compound, system, theory, remark, result
a-HfO2 (6.7 OH/nm²), "surface O atom (bonded to 2 H and Hf; donating an H bond to Cl, donating an H bond to O; 1.2 Å below the adsorbate-free surface's top heavy atom) beside reacted SiMe2Cl2 (split into C2H6ClSi (on O) and Cl (on Hf)), coverage 0.84 × 10¹⁴ cm⁻²", PBEsol ΔSCF on r2SCAN+rVV10 geometries, "its lab check passed, but had no case like this; one small patch, and a learned potential made the glass; other products may be lower", "EB(O 1s) (adsorbate-free surface E_vac = 0, calibrated to one experimental line) 537.79 eV; O 1s relative binding energy (substrate line set to zero) 3.28 eV"
(101) face of alpha-cristobalite SiO2 with 2.4 O-bound trimethylsilyl groups and 2.4 OH groups per square nanometre, "O atom (in a molecule with no bond to the surface; bonded to C; accepting an H bond from O) of intact adsorbed EtCOOH, coverage 0.61 × 10¹⁴ cm⁻²", r2SCAN ΔSCF on r2SCAN+rVV10 geometries, "its lab check passed, but had no case like this; one of several forms of this termination; at best metastable, as a reacted form is lower", "EB(O 1s) (adsorbate-free surface E_vac = 0, calibrated to one experimental line) 537.02 eV; O 1s relative binding energy (substrate line set to zero) -0.25 eV; initial-state term of ΔEB(O 1s) relative to the substrate line -0.20 eV; ΔBE_final(O 1s) vs. substrate peak -0.05 eV"